We ran GGA-PBEsol on InTl2ScCl6 (R3) ([1-100] axis strained uniaxially by +1.5%) and found that its static dielectric constant is 14.6.
We ran GGA-PBEsol on NbCoSi (F-43m) (remark: doubtful) and found that its static dielectric constant is 33.3.
When Sr2Li3NaS4 (Cm) (lattice parameters set to NaLi3Sr2Se4 values) is calculated with GGA-PBEsol, the static dielectric constant is 13.9.
When LaTeO3F (P-1) (-0.5% uniaxial strain along [100]) is calculated with GGA-PBEsol, the static dielectric constant is 9.5.
When MgO (I4/m) is calculated with r2SCAN+D3(BJ), the static dielectric constant is 4.8. In the lab, MgO (Fm-3m) shows a static permittivity of 9.8 (at 10 GHz).
When BiCsS2 (R3m) is calculated with GGA-PBEsol (remark: doubtful), the static dielectric constant is 35.2.
When NaB2NbO6 (R-3) is calculated with N12, the static dielectric constant is 14.0.
We ran r²SCAN on AlKSeTe (I2_12_12_1) ([010] axis strained uniaxially by +1.2%) and found that its static dielectric constant is 8.8.
When LiTaSe3 (R3c) is calculated with r²SCAN (remark: doubtful: the cells may differ in a second way, such as a distortion that only some of them made, so their differences needn't come from the stated change), the static dielectric constant is 39.8.
We ran r²SCAN on ScCsS2O8 (P-3m1) and found that its static dielectric constant is 6.9.
We ran r2SCAN+D3(BJ) on LuZrSbO6 (P312) and found that its static dielectric constant is 16.5.
We ran GGA-PBEsol on Zn3Al2S5Se (R3) and found that its static dielectric constant is 8.7.